Compound	Symmetry	Theory	Result
CaLa2As3 (calcium lanthanum arsenide)	P-3m1	r2SCAN+rVV10	formation enthalpy -1.54 eV atom⁻¹
La3AlVSe7 (lanthanum aluminum vanadium selenide)	P6_3	r2SCAN+rVV10	n(Se 4p) per atom summed over filled states 4.6; mean energy of the filled selenium 4p states measured from the valence band edge -2.81 eV
BaSrMnCu2As2O2	I4mm	r2SCAN meta-GGA	PDOS(EF) of oxygen 2p orbitals per eV per atom of O 0.063
Ag10Ge4O13	P-1	HSE06 hybrid DFT	computed band gap 1.18 eV
CuFeI4 (copper iron iodide)	I-4	r2SCAN+U+rVV10	VB1–VB2 splitting in the spin channel of the VBM 0.00 eV
ZnPtTeO6	P4_2nm	r2SCAN meta-GGA	shortest Te–O bond length 1.94 Å; shortest Pt–O bond length 2.00 Å; shortest Zn–O bond length 2.03 Å
MgInPuCl6	P-31c	r2SCAN+rVV10	electron density-of-states effective mass 13 mₑ; effective density of states at the conduction band edge at room temperature 1.2e+21 cm^-3; E(next same-spin CB) − E(lowest CB) 0.00 eV; energy separation to the opposite-spin conduction band minimum 1.66 eV; hole DOS mass mdh 22 mₑ; effective DOS Nv (T = 300 K) 2.6e+21 cm^-3
AgZn4Ga4 intermetallic	I4/mmm	r2SCAN meta-GGA	interband ε2 at 3 eV 6.6; interband ε2 at 5 eV 1.5